Calculated properties

Within rev-vdW-DF2, the reaction Ru(CH2CHCHCH2)(PhEt)* → Ru(cyclo[C(CHCH3)CHCHCHCHCH])(CH2CHCHCH2)* + H* on Ru(0001) (PhEt: ethylbenzene) is found to have a C-H distance in the transition state (breaking bond) of 1.43 Å, a magnitude of the transition state's imaginary frequency (rigid slab) of 766 cm-1, a net Bader charge on the adsorbate in the transition state of -0.38 e and a zero-point correction to the forward barrier of -0.11 eV.